Calculated properties

| Formula | Space group | System | measured | Theory | Remark | Result |
|---|---|---|---|---|---|---|
| SnGeSSe | Pm | +0.75% shear strain between [100] and [001] | - | LDA | - | energy relative to the unstrained cell 0.108 meV/atom; shear stress 0.203 GPa |
| monoclinic Mg2CdGeSe4 | #8 | - | - | LDA | doubtful: it includes the strain energy of another functional's geometry | formation energy -0.76 eV/atom |
| Cu2AuIn4 | C2/m | - | - | r2SCAN | - | volume 20.6 Å³/atom |
| PbGe3 | P-4m2 | - | - | HSEsol | - | calculated band gap 0.00 eV |
| monoclinic VSnTeS2Se | #8 | - | - | HSE03 | - | net magnetic moment 0.24 μB/atom |
| HgCl | I4/mmm | - | - | HSEsol | - | calculated smallest direct gap 4.062 eV; hole mass (harmonic mean over directions) 1.320 m_e |
| Mo6Ni7 | R-3m | +1% uniaxial strain along [1-100] | - | EAM (force field) | - | volume 13.5 Å³/atom |
| rhombohedral ordered Sn1.5Ge3.5Pb3 | #160 | - | - | MACE-MPA-0 (machine-learned potential) | - | volume 32.5 Å³/atom |
| tetragonal ScRu2As2 | #139 | - | - | PET-MAD-S 1.6 (machine-learned potential) | - | formation energy -0.68 eV/atom |
| tetragonal TiMo2SiN2 | #99 | in the unit cell of CrMo2SiN2 | - | PBEsol | - | density of states within about 0.2 eV of the Fermi level 0.843 states/eV per atom |
| orthorhombic Pt2NiCu9 | #65 | - | - | WC | - | density of states within about 0.4 eV of the Fermi level 0.581 states/eV per atom |
| tetragonal Rb3NbO4 | #121 | biaxial ε∥ = +1.5%, (100) plane | - | vdW-DF-C09 | - | calculated band gap 3.30 eV |
| rhombohedral Ni2RuAl4 | #160 | - | - | r²SCAN+rVV10 | doubtful: it includes the strain energy of another functional's geometry | formation energy -0.19 eV/atom |
| trigonal diyttrium triselenide | #164 | +1.5% shear deformation between [1-100] and [0001] | - | HSE06 | - | onset of strong absorption (10 per μm) 2.766 eV; reflectance at 589 nm 27.83 %; refractive index at 589 nm 3.233; extinction coefficient at 589 nm 0.001; refractive index at 193 nm 2.079; extinction coefficient at 193 nm 2.211 |
| orthorhombic Mo2NbVSe8 | #25 | - | - | LDA | - | net magnetic moment 0.00 μB/atom |
| TiSnTaS6 | P3m1 | - | - | r2SCAN | doubtful: it includes the strain energy of another functional's geometry | formation energy -1.05 eV/atom |
| triclinic C2H14F4O5TeZr | #2 | - | - | r²SCAN+D3(BJ) | doubtful | hole mass (harmonic mean over directions) 7.415 m_e |
| orthorhombic dicesium oxide | #58 | - | Cs2O (R-3m): band gap = 2.0 eV (n-type) | HSE06@PBE | - | calculated band gap 2.36 eV |
| tetragonal Rh3Ni5 | #119 | - | - | r2SCAN | doubtful: it includes the strain energy of another functional's geometry | formation energy 0.03 eV/atom |
| tetragonal ZrNb2Mn | #123 | +4.5% uniaxial strain parallel to [110] | - | vdW-DF2 | - | volume 18.6 Å³/atom |
| tetragonal CsRb2AsO4 | #121 | - | - | HSE06 | - | calculated smallest direct gap 4.953 eV |
| monoclinic TaSn2PtS8 | #10 | biaxial ε∥ = +1%, (001) plane | - | revTPSS | - | calculated band gap 0.00 eV |
| tetragonal Ag4CuAuTa2Te8 | #119 | - | - | r2SCAN | - | hole mass (harmonic mean over directions) 0.441 m_e |
| orthorhombic PVO4 | #63 | - | - | r2SCAN | - | net magnetic moment 0.33 μB/atom |